{"formula": "ferroelectric orthorhombic HfO2", "case": "Sc on the Hf site adjacent to Al on the Hf site (ScHf–AlHf), charge -1, spin 1/2, about C1 symmetry, nucleus: O with 1 Sc at 2.04 Å and 2 Hf at 2.09 to 2.15 Å, 2.81 Å from the atom with the most spin", "xc": "PBEsol on HSE06 geometries", "remark": "this charge is never the stable one; the electron may be partly the host's own", "isotropic ¹⁷O hyperfine coupling a [MHz]": -5.78, "axial ¹⁷O hyperfine coupling b (A∥ = a + 2b) [MHz]": -9.03, "quadrupole coupling eQVzz/h of ¹⁷O [MHz]": 1.40, "net spin on the atom (in its Voronoi cell) [electrons]": 0.057}
{"formula": "HfZrO4", "sg": "No. 7", "case": "W on the Hf site adjacent to Si on the Hf site (WHf–SiHf), polar orthorhombic phase, Hf and Zr in alternate (001) planes, charge +1, spin 1/2, about C1 symmetry, nucleus: O with 1 W at 2.04 Å, 2 Zr at 2.17 to 2.26 Å and 1 Hf at 2.30 Å, 2.04 Å from the atom with the most spin", "xc": "DD-PBE0 on HSE06 geometries", "isotropic ¹⁷O hyperfine coupling a [MHz]": 0.37, "axial ¹⁷O hyperfine coupling b (A∥ = a + 2b) [MHz]": -5.45, "quadrupole coupling eQVzz/h of ¹⁷O [MHz]": -1.96, "net spin on the atom (in its Voronoi cell) [electrons]": 0.043}
{"formula": "monoclinic ZrO2", "case": "Ga on the Zr site (GaZr), charge +2, spin 3/2, about C1 symmetry, nucleus: O with 1 Ga at 1.92 Å and 3 Zr at 2.22 to 2.47 Å, 3.25 Å from the atom with the most spin", "xc": "PBEsol on HSE06 geometries", "remark": "a lower, rearranged state exists", "isotropic ¹⁷O hyperfine coupling a [MHz]": -1.61, "axial ¹⁷O hyperfine coupling b (A∥ = a + 2b) [MHz]": -2.80, "quadrupole coupling eQVzz/h of ¹⁷O [MHz]": -2.43, "net spin on the atom (in its Voronoi cell) [electrons]": 0.055}
{"formula": "alpha-Al2O3", "sg": "No. 167", "case": "vacant Al site adjacent to Ga on the Al site (VAl–GaAl), charge -1, spin 1, about C1 symmetry, nucleus: O with 3 Al at 1.87 to 1.99 Å, with the most spin", "xc": "PBEsol on HSE06 geometries", "isotropic ¹⁷O hyperfine coupling a [MHz]": -12.6, "axial ¹⁷O hyperfine coupling b (A∥ = a + 2b) [MHz]": -42.4, "quadrupole coupling eQVzz/h of ¹⁷O [MHz]": -7.65, "net spin on the atom (in its Voronoi cell) [electrons]": 0.555}